hydrogen interstitial in a-InGaZnO4, structure 6, 168 atoms per cell; HISS (remark: a learned potential made the glass; not checked against measurements); transition level below conduction band (+1/-1, between each charge's most stable site, counting only the hydride at -1) -0.61 eV; transition level below conduction band (+1/-1, between each charge's most stable site) -0.43 eV
O-O dimer formed by self-trapped holes (peroxide, defect charge +2) in an amorphous oxide with cation ratio In:Ga:Zn = 2:1:2, average taken over sites lying at the VB edge E_V; r2SCAN (remark: a learned potential made the glass; not checked against measurements, and a related check on crystals missed); transition level below conduction band (+2/0) 1.32 eV; transition level above valence band (+2/0) -0.09 eV
F_O in amorphous In-Zn oxide (In:Zn = 5:1), O site, first coordination shell in the undefected structure: 3 In at 2.04, 2.06, 2.08 Å; DD-PBE0 (remark: a learned potential made the glass; not checked against measurements; one site in one model; the ion has left its site, so it's more like an interstitial near a neutral vacancy; a lower form of another sort isn't counted); transition level below conduction band (+1/-1) -0.49 eV
nitrogen substituting for oxygen in amorphous indium gallium zinc oxide (In:Ga:Zn = 1:2:1), O site, first coordination shell in the undefected structure: 3 Ga at 1.88, 1.93, 1.98 Å; r2SCAN (remark: a learned potential made the glass; not checked against measurements, and a related check on crystals missed; a single hole may be bound too weakly; one site in one model; includes a lasting rearrangement of the glass); transition level below conduction band (0/-1) 0.91 eV; transition level above valence band (0/-1) 0.58 eV
O_i defect in amorphous In-Ga oxide, cation ratio In:Ga = 3:1, site relaxing to a peroxide at q = 0, first O: d(O–In) = 2.11, 2.13 Å, second O: d(O–In) = 2.12 Å, d(O–Ga) = 2.14 Å; DD-PBE0 (remark: a learned potential made the glass; not checked against measurements, and a related check on crystals missed; a single hole may be bound too weakly; one site in one model); transition level below conduction band (-1/-2) 1.53 eV; transition level above valence band (-1/-2) 1.46 eV
O_i defect in amorphous In-Zn oxide, cation ratio In:Zn = 1:2, at a site where it rests at charge 0 as a peroxide ion, with O bonded to Zn at 1.97 Å, Zn at 2.08 Å, and O bonded to In at 2.13 Å, In at 2.23 Å, Zn at 2.42 Å; HSE06 (remark: a learned potential made the glass; not checked against measurements, and a related check on crystals missed; a single hole may be bound too weakly; one site in one model); transition level below conduction band (0/-1) 0.20 eV; transition level below conduction band (-1/-2) 0.59 eV; transition level above valence band (0/-1) 1.86 eV; transition level above valence band (-1/-2) 1.47 eV
F on O's site in amorphous In-Ga-Zn oxide (In:Ga:Zn = 4:1:1), at an O site originally bonded to Zn at 1.96 Å, In at 2.09 Å, In at 2.14 Å, In at 2.20 Å; HSE06 (remark: a learned potential made the glass; not checked against measurements; one site in one model; in a larger cell the conduction band may take its electrons); transition level below conduction band (+1/-1) -1.43 eV
chlorine substituting for oxygen in amorphous indium gallium zinc oxide (In:Ga:Zn = 2:3:1), O site, original bond lengths 1.83 Å (Ga), 2.01 Å (In), 2.33 Å (In); HSE06 (relaxed in HSE06) (remark: a learned potential made the glass; not checked against measurements; one site in one model; the ion has left its site, so it's more like an interstitial near a neutral vacancy); transition level below conduction band (+1/-1) 0.01 eV